First-principles data

Compound & Case & Method & Remark & Result \\
\hline
clean NiO(100) & recoil ejection of O from the surface, kick along the outward normal to the O atom, which has 5 O-Ni bonds to the surface and is outermost, 1.38 nm² cell at 0 K, one trajectory after a recoil of 7.579 eV & r2SCAN molecular dynamics & - & restoring force on O at 67.01 fs 0.49 eV/Å; restoring force on O at 88.01 fs 0.25 eV/Å \\
gas-phase reaction SiMe3(NC4H8) → SiMe2(NC4H8) + Me & NC4H8: pyrrolidino & CCSD(T)//PBE0-D3(BJ) & - & bond dissociation enthalpy (BDE) at 298 K 376.7 kJ/mol \\
alpha-Al$_2$O$_3$ & Mo at an interstitial site, in its lowest form at each charge & r2SCAN & not checked against measurements & donor level (1+/0) above E$_v$ 5.22 eV; ∂(ε(+1/0) − E$_{VBM}$)/∂P -1 meV/GPa; shift per unit pressure of the (+1/0) trap depth measured from the conduction band edge, E$_C$ − E$_T$ 50 meV/GPa \\
amorphous Si3N4 with 4.3 NH2 and 4.3 NH per nm² & reaction [C4H7O]H* + RuO4 → [C4H7O]ORuO2(OH)* at a full inhibitor layer of butanal (bound by butanal → C4H8O*; 0.9 per nm²), 1.16 nm² cell & r2SCAN+rVV10 & one patch of a glass that a learned potential made; the slab has a lower form & TS bond length of the reacting H–O pair 1.49 angstrom; TS bond length of the reacting C–O pair 3.10 angstrom; TS bond length of the reacting C–H pair 1.27 angstrom \\
NH$_2$* adlayer on HfSi(210) (Si termination, b < c < a) & 1.07 nm² cell & RPBE//rev-vdW-DF2 & not checked against measurements; the surface itself rearranges & average formation energy per adsorbed species at 9.4 per square nanometre, relative to NH$_3$ and H$_2$ in the gas phase 0.00 eV \\
reaction Sn(O$_2$CH)$_2$(g) + e⁻ → Sn(O$_2$CH)⁺(g) + O$_2$CH⁻(g) + e⁻ & - & PBE0-D3(BJ)//ωB97X-D3(BJ) & not checked against measurements & minimum energy thermochemically required for the reaction at 0 K 7.67 eV \\
fluorinated wurtzite ZnO (10$\bar{1}$0) surface with an F coverage of 11.9 nm⁻² & ligand transfer F* + SOCl2 → Cl* + SOFCl, which hands Cl to a top Zn atom (originally bonded to 4 F and 1 O), 1.34 nm² cell & RPBE//r2SCAN+rVV10 & r2SCAN+rVV10 missed its lab check on barriers; the product has a lower form; the surface is metastable, as it has a lower form & overall activation energy with desorption included, taken as the largest climb from any state to a later one 1.67 eV \\
pristine Mo(110) & C atom (in C8H10O2Ru; bonded to 3 C and Ru; one of 2 alike) of reacted tricarbonyl(2,3-dimethylbutadiene)ruthenium (split into C8H10O2Ru (on Mo) and CO (on Mo)), coverage 0.89 per nm² & r2SCAN+rVV10 & other products may be lower & d$_{min}$(C–C) 1.42 angstrom; max. C-C bond distance 1.50 angstrom; bonded C–Ru distance 2.20 angstrom; height h above the top non-H atom of the adsorbate-free slab 4.3 angstrom \\
hydroxylated α-cristobalite SiO$_2$(101) with 4.9 single silanols per nm² & reaction O-SiMe2(NMe2)* + H2 → O-SiHMe2* + HNMe2 (co-reactant's ligand exchange; following O-H* + SiMe2(NMe2)2 → O-SiMe2(NMe2)* + HNMe2; the grafted Si is bonded to one O of the surface), 1.63 nm² cell & ωB97M-V//r2SCAN+rVV10 with a CCSD(T) cluster correction & not checked against measurements & E$_{ads}$ before reaction (negative = bound) -0.08 eV; reaction energy from separated reactants to separated products 0.93 eV; energy of reaction from isolated reactants to adsorbed products, before any product desorbs 0.68 eV; E$_{des}$ of the gaseous product 0.26 eV \\
interstitial O$_2$ molecule in amorphous In-Ga-Zn oxide (In:Ga:Zn = 1:1:2) & mean over sites beside voids & HISS & a learned potential made the glass; not checked against measurements, and a related check on crystals missed & effective correlation energy U_eff 0.06 eV \\
CHC adsorbed on Ir(111) precovered with 7.8 O per nm² & 1.03 nm² cell & r2SCAN+rVV10//rev-vdW-DF2 & the same calculation in rev-vdW-DF2 missed its lab check on clean surfaces & formation energy ΔE$_f$ with respect to gaseous CH$_4$ and H$_2$ 3.88 eV; change in E$_{ads}$ with respect to the pristine surface (positive = less strongly bound) 1.27 eV \\
cubic Dy$_2$O$_3$ & W-on-Dy substitution, on the 8a site with 6 O neighbours at a mean 2.28 Å & DD-RSH-CAM & - & most positive stable charge state 3 e; minimum stable charge state -1 e \\